According to r2SCAN+rVV10, CuGe10MoTe8Se4 (P3m1, No. 156) (remark: the magnetic order is undecided) has a total magnetic moment per atom of 0.00 Bohr magnetons per atom. According to r2SCAN+rVV10, PdGa15O17F15 (P2) has a total magnetic moment per atom of 0.00 Bohr magnetons per atom. At the r2SCAN level, Cu3HfTa6O19 (P63/m) (remark: the magnetic order is undecided) shows a total magnetic moment per atom of 0.03 Bohr magnetons per atom. According to r2SCAN, HfBeTe (P-3m1, No. 164) has a total magnetic moment per atom of 0.00 Bohr magnetons per atom. At the revTPSS level, ZrHf5S8 (Cm, No. 8) shows a total magnetic moment per atom of 0.00 Bohr magnetons per atom. At the r2SCAN level, Hf2Lu3N4 (P-3m1, No. 164) shows a total magnetic moment per atom of 0.00 Bohr magnetons per atom. According to r2SCANh, SnBeMg15Si15As32 (P1, No. 1) has a total magnetic moment per atom of 0.00 Bohr magnetons per atom. At the HSE06 level, PbCa11O12 (P-3m1, No. 164) shows a total magnetic moment per atom of 0.00 Bohr magnetons per atom.